Formula & Space group & Case & Functional & Remark & Result \\
\hline
Ag2AlGaTe4 & I-4, no. 82 & Al_i^0 center, 32-atom cell, μ_i = μ_i(pure element) & GGA-PBE & doubtful & defect formation energy 0.99 eV \\
Ta3CrTe7Se & - & freestanding sheet & GGA-PBE & doubtful: it includes the strain energy of another functional's geometry & enthalpy of mixing from the two-dimensional end members Ta3CrSe8 and Ta3CrTe8 of the same structure type 32.31 meV per atom \\